DFT results

With PBE, we obtain for GdOF (space group R-3m) a magnetization M of 2.33 μB per atom.
With PW91, we obtain for CoCu3Al5 (space group P2/m) (at 4 GPa) a magnetization M of 0.02 μB per atom.
With PBEsol, we obtain for FeCo₃ intermetallic (space group Pm-3m) a magnetization M of 1.86 μB per atom.
Calculations on Co₂InSn intermetallic (space group P4mm) (at 4 GPa) with PBEsol yield a magnetization M of 0.51 μB per atom.
Calculations on cesium cobalt bromide (Cs₃CoBr₅) (space group I4/mcm) (spins alternating (101) planes) with rSCAN yield a magnetization M of 0.00 μB per atom.
With PBE, we obtain for manganese oxide (Mn₃O₄) (space group Fd-3m) (at 8 GPa) a magnetization M of 0.08 μB per atom. In experiments on Mn3O4 (spinel) at ambient pressure, the saturation moment per atom is 0.264 μB (4 K).
With revTPSS, we obtain for Cr₃Fe₃Sn₂ intermetallic (space group P-6m2) a magnetization M of 0.92 μB per atom.
With PBE+D3(BJ), we obtain for Nb₂Re₂S₅Se₃ (space group P3m1) a magnetization M of 0.03 μB per atom.
Calculations on lanthanum iron aluminum oxide (La₃FeAl₂O₉) (space group Cmmm) with r2SCAN (remark: doubtful: the run may have ended in a false, metastable or unconverged electronic or spin state) yield a magnetization M of 0.11 μB per atom.
With PBE+U, we obtain for lithium nickel titanium oxide (Li₂Ni₂TiO₅) (space group C2) a magnetization M of 0.00 μB per atom.
Calculations on olivine-type MgMnGeO₄ with PBE+U yield a magnetization M of 0.00 μB per atom.
With PBE, we obtain for cubic perovskite RbMnF₃ (+3% uniaxial strain along [110]) a magnetization M of 0.00 μB per atom.